[r2SCAN + T-matrix and Boltzmann transport] ZnTe (space group F-43m), Ge on Zn's site, neutral, 1e20 defects/cm³ (remark: this method missed its lab check): reduction in lattice thermal conductivity at 300 K = 59 %, thermal resistivity increment ΔW (300 K) = 80 m K/kW
[CCSD(T)//ωB97X-D3(BJ)] bond scission in a free As(NCO)3 molecule to form As(NCO)2 and NCO (remark: not checked against measurements): BDE(0 K) = 3.34 eV
[r2SCAN+rVV10] organosilicate glass (SiCOH) with one methyl group to each Si (modelled as Si22C22O33H66), reaction Si-CH3 + H2S → Si-SH + CH4 of one molecule with one Si-CH3 bond, at one 1.85 Å bond picked for a low transition state, with the attacked Si bonded to 2 O and 2 C, and the leaving C to 3 H and 1 Si at angles of 111°, 111° and 113° to the bond (remark: this method missed its lab check on reaction energies; the glass is a bond-switching model): G(products) − G(reactants) at 25 °C with the by-product in the gas phase and each gas at 1 bar = -0.59 eV, G(products) − G(reactants) at 400 °C with the by-product in the gas phase and each gas at 1 bar = -0.54 eV, G(products) − G(reactants) at 900 °C with the by-product in the gas phase and each gas at 1 bar = -0.46 eV
[r2SCAN-D4/SMD//B3LYP-D4] HF-facilitated splitting of the Si–N linkage of Si(NHSiH3)3-NH2 (a molecular model of silicon nitride) by water in aqueous media, 3 extra explicit H2O, [etchant] = 1 M, associative pathway (remark: this method missed its lab check; the change with temperature is unreliable; another of the molecules may react from a side branch more easily; ωB97M-V's Si-N barriers are far below those from measured etch rates): log10 of the per-bond transition state theory rate in s⁻¹ at 80 °C in 1 M etchant = 5.6
[RPBE//r2SCAN+rVV10] I-covered Ru(10-10) at a coverage of 6.5 I atoms/nm², starting from the clean surface, removal of one surface atom as RuI3(g), 0.92 nm² surface cell (remark: not checked against measurements; an upper bound; its electronic state is in doubt; r2SCAN+rVV10's magnetism here may be an artefact): energy required for removal at the least strongly held site found, any ligands being taken from the surface = 5.98 eV
[optB88-vdW on rev-vdW-DF2 geometries] bare Ir(111), ordered monolayer of the amine C4H11N (R-NH2 → RNH2*, R = butyl), 5.24 molecules per nm², 1 per cell (remark: not checked against measurements; a thicker slab probably binds a little more strongly): average reaction energy per adsorbate (uncoated surface and gas as reference, negative = favourable) = -1.35 eV
[harmonic transition-state theory on rev-vdW-DF2] reaction ScCp2Cl* + H* → ScCp2* + HCl* on Al/Sc-terminated Al3Sc(111) precovered with 10.3 H per nm², surface cell area 2.03 nm² (remark: this method missed its lab check on clean surfaces' barriers; the saddle has no imaginary mode on a rigid slab; may be too fast, as any rise to the separated fragments isn't counted): log10(kf/s⁻¹) at 200 °C, per site at unit coverages = -6.1, log10(kf/s⁻¹) at 300 °C, per site at unit coverages = -2.8, log10(kf/s⁻¹) at 400 °C, per site at unit coverages = -0.4
[HSE06] ferroelectric orthorhombic hafnium oxide, tantalum-strontium pair (Ta_Hf–Sr_Hf), charge -2, spin 1/2, about C1 symmetry, nucleus: Hf with 7 O at 2.04 to 2.24 Å, 3.44 Å from the atom with the most spin (remark: hardly checked against measurements for such a metal; the electron may be partly the host's own; the isotropic part lacks core polarization): smallest-magnitude principal value of the ¹⁷⁷Hf hyperfine tensor = 14.8 MHz, intermediate-magnitude principal value of the ¹⁷⁷Hf hyperfine tensor = 15.5 MHz, ¹⁷⁷Hf A-tensor eigenvalue of largest magnitude = 16.0 MHz
[ωB97M-V/C-PCM//B3LYP-D4] reaction [In(OH)3–OSi(OH)3]⁻(aq) + HF(aq) (In–O cleavage, In silicate cluster model), microsolvated by 3 additional H2O, etchant at 1 M, associative route (new group binds the metal first), not the lowest identified (remark: this method missed its lab check; the metal has fewer neighbors than in many solids, so may react far more easily than its film; the metal may hold too few waters; ωB97M-V's barriers on metals are below measured ones; forms with a further bridge, which can be much lower, were left out): Δ‡G at 25 °C (greatest increase from the reactants or any preceding local minimum) = 39.9 kJ mol⁻¹
[HSE06 on r2SCAN geometries] amorphous Ga-Zn oxide (Ga:Zn = 1:1), O atom (bonded to 2 Ga and 1 Zn; 3.62 Å from the defect) at an O vacancy (charge 0; the missing O was bonded to 4 Zn; nearest metals Zn at 1.8 Å, Zn at 1.8 Å, Zn at 1.9 Å, Zn at 3.0 Å and Ga at 3.3 Å) (remark: such values missed their lab check; a learned potential made the glass): ¹⁷O quadrupole coupling C_Q (eQV_zz/h) = 5.86 MHz
[r2SCAN] a Si vacancy near the interface of Al2O3 on Si(001), 3.0 Å into the Si from interface 2, the lower (001) face of Si against Al2O3, at a site bonded to 4 Si, Fermi level at the VBM of Si, against Si (remark: one site in one model; includes a wider rearrangement of the stack; not checked against measurements): formation energy of the defect with charge q = -2 = 5.12 eV
[optB86b-vdW on r2SCAN geometries] cubic rhodium aluminide (space group Pm-3m, #221), yttrium diffusion by exchange with a vacancy, occupying the Al lattice site, associated with a missing Al atom (remark: not checked against measurements): impurity–vacancy binding energy (positive if attractive) = 0.07 eV
[PBEsol] Al on the Si site at the coincidence interface between tetragonal WSi2(110) and N-terminated TiN(111), Γ = 1/0.71 atoms/nm², 4:9 interface supercell, twisted by 0.2°, TiN lattice strained 1.2% and 0.4% (remark: the same calculation in r2SCAN missed its lab check; an idealized interface, with no sites tried inside the TiN; the fracture surfaces are metastable): effect of solute on work of separation, per solute atom, Rice-Wang (positive = cohesion-enhancing, negative = embrittling), TiN-side fracture surface carrying the solute = -0.51 eV
[RPBE//r2SCAN+rVV10] bare surface of noncrystalline Al2O3, etch step Cl2(g) → Cl (on 1 Al) + Cl (on 1 O), with the surface's Al-O formed (Cl2 breaking its Cl-Cl bond), 1.11 nm² surface cell (remark: not checked against measurements; one patch of a glass that a learned potential made): ΔE_ads prior to reaction (< 0 when bound) = -0.31 eV, energy of reaction (infinitely separated reactants to product) = 0.54 eV
[r2SCAN with half a core hole] amorphous GaZnO_x (Ga/Zn = 1/5), O atom (neighbours Ga at 1.87 Å (which has 4 O), Ga at 1.90 Å (4 O), Ga at 1.92 Å (4 O)), defect-free, melt-quenched sample 7, broadened by 1 eV, energy scale aligned to the experimental peak of ZnO (remark: not checked against measurements; a learned potential made the glass): oxygen K-edge photoabsorption cross section at peak 1 of 3 = 1.18 Mb, σ_peak (O K-edge, 2nd of 3 peaks) = 0.88 Mb, O K-edge NEXAFS cross section at the 3rd of 3 maxima = 0.55 Mb
[LAK on r2SCAN geometries] amorphous oxide with a metal composition of In:Ga:Zn = 2:1:3, In atom (bonded to 6 O; 3.88 Å from the defect) at an O vacancy with two H 3.6 and 3.9 Å away (charge +2; as one H on metal and a hydroxyl; the missing O was bonded to 1 In and 3 Zn; the metals nearest to the vacant site are Zn at 1.7 Å, Zn at 2.2 Å, Zn at 2.2 Å, In at 2.5 Å and Zn at 3.0 Å) (remark: such values missed their lab check, which had only other elements; a learned potential made the glass): ¹¹⁵In quadrupolar coupling constant C_Q = 292 MHz
[r2SCAN] amorphous oxide with a metal composition of In:Ga:Zn = 2:3:1, Ga atom (bonded to 4 O; 3.64 Å from the defect) at an O vacancy (charge +2; the missing O was bonded to 3 In; nearest metals In at 2.2 Å, In at 2.4 Å, In at 2.7 Å, Ga at 2.8 Å and Zn at 3.3 Å) (remark: such values missed their lab check; a learned potential made the glass): ⁷¹Ga quadrupolar coupling constant C_Q = -13.4 MHz, quadrupolar asymmetry parameter ηQ = 0.88
[LDA] tetragonal (P42/nmc) Hf0.75Zr0.25O2 doped with 3.12 at.% Ge (cation basis), fully relaxed, single Hf23Zr8GeO64 SQS (remark: not checked against measurements): direction-averaged optical permittivity = 5.29
[rev-vdW-DF2] reaction Ti(CH3)Cl3* → Ti(CH3)Cl2* + Cl* on Al-terminated γ-TiAl(110) precovered with 17.5 Al per nm², surface cell area 1.37 nm² (remark: this method missed its lab check on clean surfaces' barriers; DFT didn't follow the whole path): activation barrier relative to the adsorbed reactant = 0.11 eV, transition-state energy referenced to the vapor-phase reactant = -0.35 eV
[LAK on r2SCAN geometries] amorphous In-Ga-Zn oxide (In:Ga:Zn = 5:1:6), O atom (bonded to 3 In and 1 Ga; 3.51 Å from the defect) at an O vacancy with one H 3.3 Å away (charge -1; as H on metal; the missing O was bonded to 2 In and 2 Zn; the metals nearest to the vacant site are In at 1.6 Å, Zn at 1.8 Å, Zn at 2.0 Å, Zn at 2.3 Å and Zn at 3.6 Å) (remark: such values missed their lab check; a learned potential made the glass; it may ionize in a larger cell; metals trap two of the electrons, and in HSE06 such forms are almost never as stable as charge +1): ¹⁷O quadrupole coupling C_Q (eQV_zz/h) = 2.00 MHz
[HSE06] carbon dangling bond with three silicon back bonds near the interface between SiO2 and the polar surfaces of 4H-SiC, 0.8 Å into the 4H-SiC from interface 2, the C face, (000-1), of 4H-SiC against SiO2, total charge +1, reaction: C-H → bare C + H on a nearby anion (remark: one path at one site in one model; the products have a lower arrangement; this method missed its lab check): barrier height for the reverse reaction = 0.57 eV
[PW6B95-D3(BJ)//ωB97X-D3(BJ)] gas-phase reaction between Si(OCH3)4 and atomic O yielding Si(OCH2)(OCH3)3 and OH by abstraction (remark: the same calculation in ωB97M-V missed its lab check on activation energies): 298 K activation enthalpy for the triplet channel measured from the separated-reactant asymptote = -8.9 kJ mol⁻¹
[HSE06] monoclinic ZrO2 (space group P21/c), Os on Zr's site, charge +2, spin 1, about C1 symmetry, nucleus: O with 1 Os at 1.88 Å and 2 Zr at 2.24 to 2.29 Å, 1.88 Å from the atom with the most spin: isotropic hyperfine interaction with the oxygen-17 nucleus = -8.17 MHz, anisotropic part b of the ¹⁷O hyperfine interaction (A∥ = a_iso + 2b) = -8.76 MHz, ¹⁷O nuclear quadrupole coupling e²Qq/h = -5.37 MHz, electric field gradient asymmetry parameter = 0.36, ∫(ρ↑ − ρ↓) dV over the atom's Voronoi cell = 0.146 electrons, integrated s spin density inside the atomic PAW sphere = 0.003 electrons
[r2SCAN] P on In's site near the interface of Al2O3 on In-terminated InP(001), 8.6 Å into the InP from interface 2, the lower cation-terminated (001) face of InP against Al2O3, at a site bonded to 4 P (remark: one site in one model; the same calculation in HSE06 missed its lab check): ε(+2/+1) − E_VBM, InP = 0.62 eV, ε(+1/0) − E_VBM, InP = 0.81 eV
[PBEsol (partly with r2SCAN force constants) + T-matrix and Boltzmann transport] rhombohedral indium gallium zinc oxide (space group R3m, #160), zinc-site iridium, ordered model, q = +3, n_def = 1×10²⁰ cm⁻³, without phonon-carrier scattering (remark: the same calculation in r2SCAN missed its lab check on dopants that give free carriers; the real, disordered material conducts heat much less well): mean rate of pure mass-difference scattering of phonons by defects at 0.5 THz = 0.024 ns⁻¹, mean rate of pure mass-difference scattering of phonons by defects at 1 THz = 0.53 ns⁻¹, mean rate of pure mass-difference scattering of phonons by defects at 1.5 THz = 5.3 ns⁻¹, mean rate of pure mass-difference scattering of phonons by defects at 2 THz = 75 ns⁻¹, mean rate of pure mass-difference scattering of phonons by defects at 3 THz = 52 ns⁻¹, mean rate of pure mass-difference scattering of phonons by defects at 4 THz = 35 ns⁻¹
[G0W0@ωB97X-D3(BJ)//ωB97X-D3(BJ)] gaseous PdCl2, name: palladium dichloride (remark: not checked against measurements): binding energy of occupied level 7, counted from the highest, with levels of like energy grouped = 12.0 eV, binding energy of occupied level 8, counted from the highest, with levels of like energy grouped = 12.2 eV, binding energy of occupied level 9, counted from the highest, with levels of like energy grouped = 12.3 eV, binding energy of occupied level 10, counted from the highest, with levels of like energy grouped = 12.5 eV, binding energy of occupied level 11, counted from the highest, with levels of like energy grouped = 12.6 eV, binding energy of occupied level 12, counted from the highest, with levels of like energy grouped = 13.0 eV
[PBEsol on HSE06 geometries] cubic carbon (space group Fd-3m, #227), substitutional mercury, charge -1, spin 1/2, about C3v symmetry, nucleus: C with 4 C at 1.52 to 1.55 Å, 2.28 Å from the atom with the most spin, mean of 3 alike (remark: a mean over unlike nuclei or directions): ¹³C isotropic hyperfine parameter a_iso = 29.8 MHz, anisotropic ¹³C HFC A_aniso (A∥ = A_iso + 2A_aniso) = 3.70 MHz, ∫(ρ↑ − ρ↓) dV over the atom's Voronoi cell = 0.030 electrons
[r2SCAN+rVV10] a-GeSe2, one triplet O2 molecule, lowest-energy interstitial site of one cell, centre 3.61 Å from the nearest pristine host atom, shortest contact with the host O···Se 3.49 Å, static configuration (remark: a learned potential made the glass; the search can miss sites where the gas takes an electron or reacts): rigid-host harmonic ω_max of the guest = 1610 cm⁻¹, harmonic vibrational frequency of the guest's 2nd highest mode with the glass atoms frozen = 70 cm⁻¹, 3rd highest guest harmonic frequency in the frozen-host approximation = 60 cm⁻¹, 4th highest guest harmonic frequency in the frozen-host approximation = 50 cm⁻¹, 5th highest guest harmonic frequency in the frozen-host approximation = 40 cm⁻¹
[r2SCAN on HSE06 geometries] rutile tin dioxide, tin-site nickel, charge +1, spin 1/2, about C2v symmetry, nucleus: Sn with 6 O at 2.02 to 2.30 Å, 2.3 Å from the atom with the most spin, mean of 2 alike: ∫(ρ↑ − ρ↓) dV over the atom's Voronoi cell = -0.006 electrons
[PBE0-D3(BJ) on r2SCAN+rVV10 geometries] a-Si2N2O, reaction Si-O + CH3OH → Si-OCH3 + H-O of one molecule with one Si-O bond, attack on Si bonded to 1 O and 3 N, cleaving one typical 1.64 Å bond to O that bridges 2 Si at 114° (remark: barely checked against measurements; a learned potential made the glass; probably about 0.2 eV too low, to judge by coupled cluster on molecules; the attacked bond doesn't fully break; a higher saddle may lie on the way): E(TS) − E(free molecule) − E(empty glass) = 3.16 eV
[LAK on r2SCAN geometries] amorphous InZnO_x (In/Zn = 2/1), Zn atom (bonded to 5 O; to 4 O without the defect; 3.82 Å from the defect) at interstitial H (charge +1; as a hydroxyl; nearest metals Zn at 2.4 Å, Zn at 2.5 Å, Zn at 2.5 Å, In at 2.8 Å and Zn at 2.9 Å) (remark: such values missed their lab check; a learned potential made the glass): ⁶⁷Zn quadrupole coupling C_Q (eQV_zz/h) = 21.1 MHz
[LC-ωPBE-D3(BJ)/SMD//B3LYP-D4] the aqueous cleavage of the Si-N bond of Si(OSiH3)(NH2)2-NHSiH3 (a cluster model of silicon oxynitride) by H3PO4 with H3O⁺, 3 further explicit waters, etchant at 1 mol/L, its parts already together, associative path (remark: this method missed its lab check): free energy of the pre-reaction complex with respect to the isolated reactants at 25 °C = -17.4 kJ mol⁻¹, Gibbs free energy of the first transition state (Si-O bond formation) relative to the separated reactants at 25 °C = -13.1 kJ mol⁻¹, Gibbs free energy of the first intermediate (adduct) relative to the separated reactants at 25 °C = -83.1 kJ mol⁻¹, Gibbs free energy change ΔG on going from the separated reactants to the second TS (Si–O bond formation) at 25 °C = -44.7 kJ mol⁻¹, second-intermediate free energy referenced to the free reactants (adduct, 25 °C) = -75.2 kJ mol⁻¹, free energy of the H-transfer transition state TS3 relative to the isolated reactants at 25 °C = -73.3 kJ mol⁻¹